DFT results

Within r2SCAN+D4, the (11-20) surface of InGaSb2 [P3m1] (9.1 Å film) (remark: doubtful: it includes the strain energy of another functional's geometry) is found to have a surface energy of 0.47 J/m².

Within PET-OMat-S (machine-learned potential), the (001) facet of NaCl-type gadolinium nitride (film thickness 12.2 Å) is found to have a surface energy of 0.80 J/m².

Within PET-OMAD-S (machine-learned potential), the (11-20) facet of β-potassium bismuth sulfide (film thickness 4.2 Å) is found to have a surface energy of 0.27 J/m².

Within DFT-PBEsol, the (110) facet of MoWN [I41md, no. 109] (film thickness 7.5 Å) is found to have a surface energy of 3.03 J/m².

Within WC, the (110) facet of NiRuHf2 [P4/mmm, no. 123] (film thickness 8.9 Å) (remark: doubtful: it includes the strain energy of another functional's geometry) is found to have a surface energy of 2.18 J/m².

Within SevenNet-l3i5 (machine-learned potential), the (100) facet of Pt2ThSi2 [P4/nmm, no. 129] (film thickness 6.4 Å) is found to have a surface energy of 1.26 J/m².

The (100) facet of tetrapalladium sulfide [P-421c, no. 114] (film thickness 7.8 Å) was studied in DFT-PBE, where its surface energy equals 1.17 J/m².

The (110) facet of ordered W0.5Mo0.5Si2 [C2/m, no. 12] (film thickness 6.0 Å) was studied in DFT-PBE, where its surface energy equals 2.21 J/m².

The (111) facet of L12 Pt3Sc [Pm-3m, no. 221] (film thickness 4.6 Å) was studied in DFT-r2SCAN (remark: doubtful: it includes the strain energy of another functional's geometry), where its surface energy equals 1.86 J/m².

The (010) surface of TaIrSi [Pnma] (7.6 Å film) was studied in DFT-r2SCAN (remark: doubtful: it includes the strain energy of another functional's geometry), where its surface energy equals 3.03 J/m².

Within DFT-PBEsol, the (11-20) surface of CuInSe2 [R3m] (8.2 Å film) is found to have a surface energy of 0.34 J/m².

The (110) facet of zinc blende mercury telluride (film thickness 4.6 Å) was studied in DFT-PBEsol, where its surface energy equals 0.15 J/m².